Calculated properties

Calculations on Sb substituting for Se (site 2 of 3) in Mo2SSe3 [P3m1] (1 in 12) with MACE-MPA-0 (machine-learned potential) (remark: doubtful: it includes the strain energy of another functional's geometry) yield a ΔE_sub of 1.77 eV.

Calculations on antimony incorporated on the germanium sublattice (Sb_Ge) (site 4 of 9) in ordered Ge0.9Si0.1 [No. 160] (site fraction 1/36) with DFT-LDA (remark: doubtful) yield a ΔE_sub of 0.82 eV.

With AM05, we obtain for arsenic incorporated on the silicon sublattice (As_Si) (next to 3 Ni and 6 Pd) in Ge1 Ni3 Pd3 Si2 [No. 143] (site fraction 1/6) (remark: doubtful: it includes the strain energy of another functional's geometry) a ΔE_sub of 1.07 eV.

With PET-OMat-S (machine-learned potential), we obtain for antimony incorporated on the silicon sublattice (Sb_Si) (site 4 of 5) in Ge7 Si5 [No. 156] (site fraction 1/15) a ΔE_sub of 0.66 eV.

With GGA-PBE, we obtain for a substitutional aluminum impurity (Al_In) in In (indium) [No. 139] (site fraction 1/27) (remark: doubtful: it includes the strain energy of another functional's geometry) a ΔE_sub of 0.47 eV.

With GGA-PBEsol, we obtain for niobium incorporated on the zirconium sublattice (Nb_Zr) in ZrO2 (zirconium dioxide) [No. 68] (doped at 1 in 8, biaxially strained by +2% in the (110) plane) a ΔE_sub of 3.40 eV.

Calculations on Br substituting for S (next to 6 Mg) in Cd4Mg2S3Se3 [P-3m1] (1 in 9) with MACE-MPA-0 (machine-learned potential) yield a ΔE_sub of -0.09 eV.

With SCAN, we obtain for mercury incorporated on the gallium sublattice (Hg_Ga) in zinc-blende gallium nitride (site fraction 1/16) (remark: doubtful: it includes the strain energy of another functional's geometry) a ΔE_sub of 5.29 eV.

Calculations on tantalum incorporated on the hafnium sublattice (Ta_Hf) in C1 Hf1 N1 Ti1 [No. 160] (site fraction 1/7) with PET-MAD-S 1.6 (machine-learned potential) yield a ΔE_sub of 1.11 eV.

With r²SCAN, we obtain for nitrogen incorporated on the sulfur sublattice (N_S) (site 5 of 7) in ordered W0.5Mo0.5S1.75Te0.25 [No. 156] (site fraction 1/21) (remark: doubtful: it includes the strain energy of another functional's geometry) a ΔE_sub of 1.64 eV.

Calculations on Ba substituting for Sr in Sr2TiRuO6 [P4/mmm] (1 in 8) with GGA-PBE yield a ΔE_sub of 0.37 eV.

With GGA-PBEsol, we obtain for palladium incorporated on the iridium sublattice (Pd_Ir) in IrSi (iridium monosilicide) [No. 198] (site fraction 1/16) (remark: doubtful) a ΔE_sub of 0.01 eV.